Compound & Space group & System & Functional & Lowest optical phonon at the zone centre (negative if imaginary) [cm⁻¹] \\
\hline
orthorhombic lead(II) oxide & - & -0.5% isotropic strain within the (100) plane & rVV10 & 57.11 \\
In$_{3}$Al$_{2}$P$_{3}$As$_{2}$ & R3m & at p = 1.5 GPa & r2SCAN meta-GGA & 37.93 \\